Computed values

formula, system, method, remark, result
H at the asymmetric 70° grain boundary (10 -6 -4 1)/(8 -6 -2 -9) in hcp Ru, "lowest arrangement found, 1.99 solute atoms per nm²", r2SCAN + Landauer transport, this method missed its lab check on pure metals' clean boundaries, excess specific resistance relative to the clean boundary -0.005 fΩ m²; specific resistance 0.754 fΩ m²; mean probability of electron backscattering into the (10 -6 -4 1) grain for incidence from that grain 51.4 %; mean probability of electron backscattering into the (8 -6 -2 -9) grain for incidence from that grain 57.3 %; areal Landauer conductance 0.7205 ×10¹⁵ S/m²
P at the Σ3 (111)[1-10] symmetric tilt grain boundary in bcc Mo, "interstitial, 1.45 solute atoms per nm²", LAK + Landauer transport, the same calculation in r2SCAN missed its lab check on pure metals' clean boundaries; may not be converged, excess specific resistance relative to the clean boundary 0.057 fΩ m²; specific resistance 0.864 fΩ m²; mean electron reflection probability 50.1 %; areal Landauer conductance 0.5794 ×10¹⁵ S/m²
Ni-decorated Σ5 (210)[001] symmetric tilt GB in face-centred cubic Cu, "substituting for Cu, 7.0 solute atoms per nm²", PBEsol + Landauer transport, the same calculation in r2SCAN missed its lab check on pure metals' clean boundaries; the solute hardly binds there; the solute's site lies off the boundary plane, excess specific resistance relative to the clean boundary 0.109 fΩ m²; specific resistance 0.249 fΩ m²; mean electron reflection probability 22.4 %; areal Landauer conductance 0.9000 ×10¹⁵ S/m²
Al-decorated Σ5 (210)[001] symmetric tilt GB in face-centred cubic Rh, "substituting for Rh, 1.24 solute atoms per nm²", r2SCAN + Landauer transport, this method missed its lab check on pure metals' clean boundaries; may not be converged, excess specific resistance relative to the clean boundary 0.074 fΩ m²; specific resistance 0.383 fΩ m²; mean electron reflection probability 47.5 %; areal Landauer conductance 1.238 ×10¹⁵ S/m²